Q: What does r2SCAN give for a neutral I vacancy in a sheet of YInI6 (32-atom cell)?
A: The net spin magnetic moment per cell is 1 μ_B and the largest atomic spin magnetic moment is 0.321 μ_B.

Q: What does r2SCAN give for the neutral selenium vacancy (site 2 of 3) in a sheet of In$_4$S$_2$Se$_3$Te (20-atom cell, chemical potentials of the pure elements)?
A: The formation energy is 1.64 eV.

Task: estimate the HSE06 result for a neutral Co vacancy (next to 4 Al and 4 Hf) in HfCo3Al2 in P-3m1 (36-atom cell, from the pure elements) (remark: doubtful: it includes the strain energy of another functional's geometry).
Answer: formation energy 1.49 eV

Task: estimate the HSE06 result for Fe substituting for Si (6-fold site) in Pt2Si3 in P63/mmc (16.7% Fe).
Answer: average DOS within approximately ±0.4 eV of the Fermi level 0.278 states/eV per atom, spin polarization P close to the Fermi level 5.23 %, net spin magnetic moment per cell 3.336 μ_B and largest atomic spin magnetic moment 3.607 μ_B

Q: What does r2SCAN give for Mg2Cr2O7 in C2/m?
A: The unit-cell parameter a is 6.115 Å, the b lattice parameter is 8.717 Å, the c is 4.916 Å, the theoretical density is 3.413 g/cm³, the average nearest-neighbor distance ⟨d$_{NN}$⟩ is 1.766 Å and the conventional unit-cell parameter β is 100.7 degrees.

Task: estimate the r2SCAN result for the neutral titanium vacancy (next to 3 N) in BN$_2$Ti$_4$ in Cmcm (42-atom host supercell).
Answer: average DOS within approximately ±0.4 eV of the Fermi level 0.474 states/eV per atom

Task: estimate the WC result for the (100) surface of CaAuZn3 in I4mm (4.1 Å film) (remark: doubtful: it includes the strain energy of another functional's geometry).
Answer: surface energy 1.24 J/m2

Q: What does LDA give for CN$_6$Nb$_4$Ta$_3$ in I4mm?
A: The average DOS within approximately ±0.4 eV of the Fermi level is 0.425 states/eV per atom.

Q: What does SevenNet-l3i5 (machine-learned potential) give for the La-Cu-Ga compound La$_2$Cu$_2$Ga in P4/mbm?
A: The Hill shear modulus is 8.81 GPa, the VRH Young's modulus is 24.97 GPa, the single-crystal elastic constant C11 is 55.90 GPa, the single-crystal elastic constant C12 is 44.11 GPa, the single-crystal elastic constant C13 is 52.56 GPa and the single-crystal elastic constant C33 is 60.74 GPa.

Q: What does HSE06 give for a phosphorus dopant on a tellurium site (next to 3 Cd and 1 Zn) in CdSe$_2$Te$_3$Zn$_4$ in Cm (1/9 substitution)?
A: The computed E$_{gap}$ (HOMO-LUMO) is 0.000 eV.

Q: What does HSE06 give for the (110) facet of CsVCl$_6$ (cesium vanadium chloride) in F$\bar{4}$3m (thickness t = 14.2 Å)?
A: The ionisation energy is 7.99 eV.

Q: What does PBEsol give for Ni$_4$CuSe$_8$ (nickel copper selenide) in F$\bar{4}$3m?
A: The min. optical phonon freq. at Γ (imag. as negative) is 88.49 cm-1.

Q: What does r2SCAN+SOC give for the neutral silicon vacancy (10-fold site) in TiTaNi$_2$Si$_2$ (titanium tantalum nickel silicide) in Amm2 (24-atom cell, chemical potentials of the pure elements) (remark: doubtful: it includes the strain energy of another functional's geometry)?
A: The formation energy is 2.00 eV.

Q: What does mBJ give for a zinc dopant on a nickel site in shandite (Ni$_3$Pb$_2$S$_2$) (1/12 substitution)?
A: The computed E$_{gap}$ (HOMO-LUMO) is 0.000 eV.

Q: What does PBEsol give for thortveitite-type Ca2As2O7 in C2/m?
A: The computed energy band gap is 3.64 eV.

Q: What does HSE06 give for a sulfur dopant on a tellurium site in a sheet of Se$_4$Te$_2$Zr$_3$ (10% S-doped)?
A: The out-of-plane distance between the outermost atoms is 3.766 Å, the mean dopant–neighbour distance over the 3 closest atoms is 2.558 Å and the ΔA$_{atom}$/A$_{atom}$ is -0.569 %.